First-principles data

formula & symmetry & theory & result \\
\hline
tetragonal RbCdIn2Br5 & I4/mcm & r2SCAN+rVV10 & average QTAIM atomic volume of Rb 27.4 Å3; average QTAIM atomic volume of Cd 20.0 Å3; average QTAIM atomic volume of In 28.3 Å3; average QTAIM atomic volume of Br 36.3 Å3 \\
tetragonal BaMg30MnO32 & P4/mmm & r2SCAN+U & saturation magnetization 0.093 T \\
trigonal RbKRhCl6 & P312 & r2SCAN+rVV10 & formation energy relative to the convex hull 124 meV per atom; atomization energy per atom 3.11 eV atom⁻¹; theoretical density 2.58 g/cm3 \\
GdScBr6 & C2 & r2SCAN+rVV10 & magnetic moment per atom 0.88 μB per atom \\